compound; symmetry; functional; result
lithium carbodiimide; I4/mmm, tetragonal; HSE06; computed band gap 4.88 eV
Li₃Mg₅GeSb₃; R3m, rhombohedral; r2SCAN; "tensile strain at the peak stress 13 %; ideal tensile strength along c 6.57 GPa"